Compound; Space group; Case; Functional; Remark; Result
HfO2; Pca21; Ti on Hf's site next to interstitial O, charge +1, spin 1/2, about C1 symmetry, nucleus: Ti with 8 O at 1.91 to 2.70 Å, part of the defect, 2.16 Å from the atom with the most spin; r²SCAN on HSE06 geometries; "transition-metal guests' couplings missed their lab check; this charge is never the stable one; the electron may be partly the host's own; in a test radical the isotropic part was over 25% off the all-electron value"; "⁴⁷Ti Fermi contact term a_iso 2.48 MHz; ⁴⁷Ti anisotropic hyperfine coupling b (A∥ = a + 2b) 0.25 MHz"
interstitial H in a non-crystalline In-Ga-Zn mixed oxide (In:Ga:Zn = 1:3:2 by moles of metal); -; simulation cell of 168 atoms, sample ID 3; DFT-r2SCAN; "a learned potential made the glass; the activation energy is too high, to judge by measurements"; activation energy for long-range migration out of the deepest trap site, charge +1 1.54 eV
W (tungsten); Pm3̄n, No. 223; Mo diffusion by exchange with a vacancy, on the W sublattice, in a pair with one W vacancy; DFT-r2SCAN; -; "Bader charge of Mo in the lowest-energy configuration 0.36 e; magnetic moment of Mo in the lowest-energy state 0 Bohr magnetons; relaxation volume Ω_rel of the lowest-energy state -6.6 Å^3; shortest Mo-W distance in the lowest-energy state 2.57 Å"
CH₃C(CH₂)CH₃ on B/Mo(110) at an B precoverage of 23.2 atoms/nm²; -; periodic surface cell of 1.12 square nanometres; rev-vdW-DF2; -; "sum of net atomic Bader charges over the adsorbate -0.75 e; adsorbate-induced work function change -0.53 eV; largest harmonic frequency of the adsorbed species 3009 cm-1"
a-GaZnO (Ga:Zn = 1:2); -; "O atom (bonded to 1 Ga and 2 Zn; 2.95 Å from the defect) at an O vacancy holding two H (charge +2; as one H on metal and a hydroxyl; the missing O was bonded to 1 Ga and 3 Zn; nearest metals Ga at 1.7 Å, Zn at 2.1 Å, Zn at 2.3 Å, Zn at 2.9 Å and Ga at 3.4 Å)"; LAK on r²SCAN geometries; "such values missed their lab check; a learned potential made the glass"; ¹⁷O quadrupolar coupling constant C_Q 5.37 MHz
gaseous Ir(NH2); -; name: amidoiridium; G0W0@ωB97X-D3(BJ)//ωB97X-D3(BJ); not checked against measurements; "negative of the energy of occupied level 7 relative to vacuum, counted from the highest, degenerate levels grouped 10.3 eV; negative of the energy of occupied level 8 relative to vacuum, counted from the highest, degenerate levels grouped 12.0 eV; negative of the energy of occupied level 9 relative to vacuum, counted from the highest, degenerate levels grouped 14.6 eV; negative of the energy of occupied level 10 relative to vacuum, counted from the highest, degenerate levels grouped 16.9 eV; negative of the energy of occupied level 11 relative to vacuum, counted from the highest, degenerate levels grouped 26.4 eV"
HfZrO₄ (HZO); Pc, No. 7; nearest-neighbor La_Zr–N_O pair, polar orthorhombic phase, Hf and Zr in alternate (001) planes, charge +1, spin 1/2, on the O site with 2 Hf and 2 Zr at a mean 2.19 Å, about C1 symmetry, nucleus: Zr with 6 O at 1.97 to 2.25 Å and 1 N at 2.17 Å, 2.17 Å from the atom with the most spin; DFT-HSE06; "the isotropic part is numerically unsure by about 3 MHz; the isotropic part lacks core polarization"; ⁹¹Zr isotropic hyperfine coupling constant 6.08 MHz
cubic yttrium oxide; Ia3̄, No. 206; nearest-neighbor Ge_Y–Si_Y pair, charge +1, spin 1/2, on the Y site with 6 O at a mean 2.28 Å and the Y site with 6 O at a mean 2.28 Å, about C1 symmetry, nucleus: O with 3 Y at 2.17 to 2.24 Å, 2.59 Å from the atom with the most spin, the lower in isotropic coupling's size of 2 such; r²SCAN on HSE06 geometries; this charge is never the stable one; "¹⁷O quadrupolar coupling constant CQ -2.00 MHz; local spin population from Voronoi analysis 0.075 electrons"
Pd₂Si (palladium silicide); P6̄2m, No. 189; Au diffusion by exchange with a vacancy, substitutional on the Pd site, paired with a Pd vacancy, chemical potentials limited by the elemental phases or spontaneous vacancy formation, competing compounds neglected; DFT-r2SCAN; "this method missed its lab check; diffusion in real samples may be far faster"; "Q with thermal equilibrium vacancies (Pd-rich limit) 2.57 eV; Q with thermal equilibrium vacancies (Si-rich limit) 1.53 eV"
InP (indium phosphide); -; In_P, charge 0, spin 1, about C3v symmetry, nucleus: In with 4 In at 2.65 to 2.79 Å, part of the defect and with the most spin; DD-PBE0 on HSE06 geometries; -; local spin population from Voronoi analysis 0.541 electrons
fluorinated α-Al2O3(0001), with 15.3 F per nm²; -; "ligand transfer F* + AlCl(CH3)2 → CH3* + AlFCl(CH3), which hands CH3 to a top Al atom (originally bonded to 3 O and 3 F; already with 2 CH3 in place of as many F), 1.37 nm² cell"; HSE06-D3(BJ)//r²SCAN+rVV10; "r2SCAN+rVV10 missed its lab check on barriers; a higher saddle may lie on the way; a lower path may exist; a surface atom is also pulled from its site; other bonds change too"; "activation energy from the adsorbed state 1.22 eV; transition state energy with respect to the separated reactants 0.64 eV; Ea,rev (from an intermediate) 0.35 eV; Ea,overall (largest rise from any state to a later one, incl. desorption) 2.27 eV"
SiO2 on Si(001) (model 3); -; Si dangling bond (backed by three Si, a centre of the Pb family) with added Br near the interface, 0.9 Å into the Si from interface 1; DFT-r2SCAN; "one site in one model; the site was built around H, so may be tight; a lower structure may be missing; not checked against measurements"; "passivation reaction energy ΔEr (products minus reactants, Br₂ molecules as the atom reservoir, EF at mid-gap of Si) -2.17 eV; passivation energy with HBr, releasing 1/2 H₂ (negative if exothermic, Fermi level at Si midgap) -1.64 eV"
La atom dissolved interstitially in amorphous Cu₅₀Ta₅₀; -; initial guess: largest voids, structure relaxed, mean across sites; PBEsol on r²SCAN geometries; "not checked against measurements; a learned potential made the glass; other atoms move most in some hops"; saddle-point energy of the lowest-barrier hop relative to bulk La 3.01 eV
low-cristobalite SiO₂(101) with 4.9 single silanol groups per nm², then 0.6 HCl per nm² added; -; recoil ejection of SiCl from the surface, SiCl launched as a whole with 41.5 eV along the outward normal, its Si having 3 bonds to surface O and lying 3.51 Å below the outermost atom, 1.63 nm² surface cell, T = 0 K, single trajectory; r²SCAN molecular dynamics; -; "backward pull on the SiCl unit 4.82 fs into the trajectory 9.49 eV/Å; backward pull on the SiCl unit 9.72 fs into the trajectory 11.54 eV/Å; backward pull on the SiCl unit 14.73 fs into the trajectory 8.38 eV/Å; backward pull on the SiCl unit 20.75 fs into the trajectory 5.34 eV/Å; backward pull on the SiCl unit 26.05 fs into the trajectory 3.12 eV/Å; backward pull on the SiCl unit 32.43 fs into the trajectory 2.93 eV/Å"
hexagonal lanthanum oxide; -; Co_La, charge +3, spin 5/2, about Cs symmetry, nucleus: O with 1 Co at 1.83 Å and 3 La at 2.40 to 2.44 Å, 1.83 Å from the atom with the most spin; DFT-HSE06; a lower, rearranged state exists; "isotropic ¹⁷O hyperfine constant A_iso -13.7 MHz; anisotropic part b of the ¹⁷O hyperfine interaction (A∥ = a_iso + 2b) -5.05 MHz; ¹⁷O quadrupolar coupling constant CQ -3.57 MHz; nuclear quadrupole coupling asymmetry η 0.00; local spin population from Voronoi analysis 0.339 electrons; s-projected spin magnetization within the atom's PAW sphere 0.010 electrons"
the third transition state in the aqueous cleavage of the Si-N bond of Si(NH2)2(OH)-NHSiH3 (a cluster model of silicon nitride) by F⁻; -; "4 further explicit waters, etchant at 1 mol/L, associative path; at this point: Si-N breaks and H transfer"; ωB97M-V/SMD//B3LYP-D4; -; "Wiberg bond index of the Si–N bond to the leaving group 0.20; intrinsic atomic orbital partial charge on the central silicon atom 1.83 e; IAO atomic charge on the departing N atom -0.98 e"
otherwise H-saturated Si(110) surface; -; those unreacted Si-H bonds that were held in place (7 per cell) around the step Br* + H* → HBr(g) (at two bonded surface atoms (Ge-Br and Ge-H)), slab model with a cell area of 1.3 nm²; finite-field PBEsol; "not checked against measurements; the product may have lower forms; each bond is taken as a local mode"; total IR absorption intensity of these bonds' stretches in the step's product state (E-field along the surface normal) 48 km/mol
a-SrTiO₃; -; reaction Sr-O + H2 → Sr-H + H-O of one molecule with one Sr-O bond, site: one bond selected for low TS energy, length: 2.55 Å, attacked Sr neighbours: 8 O, leaving O neighbours: 2 Ti + 2 Sr, angles to the bond at O: 99°, 118°, 155°; PBE0-D3(BJ) on r²SCAN+rVV10 geometries; "not checked against measurements; a learned potential made the glass; other bonds change too; the search is unsure in glasses with a metal"; energy of the molecular precursor state relative to the gas-phase molecule plus the empty glass 0.20 eV
near-interfacial oxygen vacancy in the HfO₂/Ge(001) system; -; 0.4 Å into the amorphous HfO2 from interface 1, the upper (001) face of Ge against HfO2, at a site bonded to 2 Ge + 1 Hf; DFT-r2SCAN; "one site in one model; includes a wider rearrangement of the stack; the same calculation in HSE06 missed its lab check"; U_eff (q = -1) -0.42 eV
interface diffusion of O along the Rh(111)‖3C-SiC(111) coincidence interface (Si-terminated 3C-SiC); -; 4:3 coincidence cell, rotation angle 30°, SiC strained by 0.7% and 0.7%; DFT-r2SCAN; "this method missed its lab check; an idealized interface"; "interstitial O migration energy along [1̄01] 1.87 eV; interstitial O migration energy along [12̄1] 1.87 eV"
CH₃I on Al-terminated D0₂₃-ZrAl₃(110); -; -; detailed balance with unit sticking on rev-vdW-DF2; this method missed its lab check on binding energies; "base-10 logarithm of the desorption rate constant in s⁻¹ at 200 °C 10.0; base-10 logarithm of the desorption rate constant in s⁻¹ at 300 °C 10.8; base-10 logarithm of the desorption rate constant in s⁻¹ at 400 °C 11.3"
LaF₃(0001) slab; -; ligand transfer F* + CCl4 → Cl* + CFCl3, which hands Cl to a top La atom (originally bonded to 9 F), in-plane supercell area: 1.33 nm2; r²SCAN+rVV10; other bonds change too; new chlorine–lanthanum bond length in the product 3.11 Å
Pca2₁ HfO₂ with Ba on 3.12% and Mo on 3.12% of the cation sites; -; zero stress, one Hf₃₀BaMoO₆₄ special quasirandom structure (SQS); r²SCAN+rVV10; -; "Z*(Ba), mean 2.95 e; Z*(Hf), mean 5.23 e; Z*(Mo), mean 6.27 e; Z*(O), mean -2.60 e"
B diffusion along the coincident-site Rh(111)/Si₃N₄(0001) heterointerface (β-Si₃N₄); -; 25:3 coincidence cell, rotation angle 30°, Si₃N₄ strained by 2% and 2%; RPBE; "the same calculation in r2SCAN missed its lab check; an idealized interface"; ΔE_seg (reference: most stable solute site in bulk Rh, negative = segregation favored) -0.80 eV
m-zirconia; -; nearest-neighbor Ga_Zr–Sr_Zr pair, charge -3, atom: Ga with 6 O at 1.87 to 2.24 Å, part of the defect; HSE06 ΔSCF on r²SCAN geometries; such values missed their lab check, which had only other elements; ΔEB(Ga 2p) relative to Ga_Zr (q = -1) -0.53 eV
WSe2; -; recoiling W atom, 2H polytype, bonded to 6 Se, 150-atom cell at 0 K, at r2SCAN+rVV10's lattice, kicked about 3° off [-1010], 38° from pointing at a bonded neighbour, on a line that passes 1.6 Å from the W atom 2.9 Å ahead, one trajectory after a recoil of 42.8 eV; PBEsol on r²SCAN geometries; not checked against measurements; stored defect energy after relaxation 8.80 eV
a single Nb adatom on Rh(111); -; -; DFT-PBEsol; -; "d_min(adatom–Rh) at the saddle point of the lowest-energy hopping path 2.25 Å; height above the topmost atom of the clean surface at the saddle point of the lowest-barrier hop 1.73 Å; Bader charge at the saddle point for the most favorable hop 1.01 e; size of the adatom's Hirshfeld spin moment at the activated state of the easiest hop 0.00 Bohr magnetons"
H₂ on Ru/Si-terminated RuSi(110) (CsCl type) with 14.4 H/nm² precoverage; -; periodic surface cell of 0.97 square nanometres; RPBE//rev-vdW-DF2; the same calculation in rev-vdW-DF2 missed its lab check on clean surfaces; surface binding energy of the adsorbate, Eb (negative if bound) 0.01 eV
BN (boron nitride); F4̄3m, No. 216; nearest-neighbor S_N–Hᵢ pair, charge +1, spin 1/2, about Cs symmetry, nucleus: B with 4 N at 1.53 to 1.59 Å, 2.21 Å from the atom with the most spin, mean of 2 alike; DD-PBE0 on HSE06 geometries; this charge is never the stable one; "isotropic ¹¹B hyperfine coupling constant 13.8 MHz; b(¹¹B) (A∥ = a + 2b) 1.01 MHz; CQ(¹¹B) -0.45 MHz; local spin population from Voronoi analysis 0.020 electrons"
α-Ga2O3 (R-3c) with H on 1.04% of the O sites (6.5×10²⁰ cm⁻³); -; periodic array of neutral dopants, at the undoped r2SCAN lattice, no spin-orbit coupling; DFT-r2SCAN; not checked against measurements; theoretical undoped host band gap 3.513 eV
intermediate of the gas-phase ligand exchange Pt(MeCp)(CH3)3 + Al(C2H5)3 → Pt(C2H5)(MeCp)(CH3)2 + Al(C2H5)2(CH3); -; 2S+1 = 1, both reactant-side and product-side bonds present; PW6B95-D3(BJ)//ωB97X-D3(BJ); not checked against measurements; relative enthalpy at 298 K (vs. separated reactants) 30.2 kJ mol⁻¹
pre-reactive complex for the protonolysis reaction BBr₂OH + H₂O → BBr(OH)₂ + HBr in the gas phase; -; spin singlet; ωB97M-V//ωB97X-D3(BJ); not checked against measurements; relative enthalpy at 298 K (vs. separated reactants) -34.0 kJ mol⁻¹